gas-phase DI channel e⁻ + CH3F → 2e⁻ + CH2F⁺ + H by B2GP-PLYP-D3(BJ)//ωB97X-D3(BJ) (remark: this method's mean absolute error is over its lab check's limit) → thermodynamic threshold energy at 0 K 13.21 eV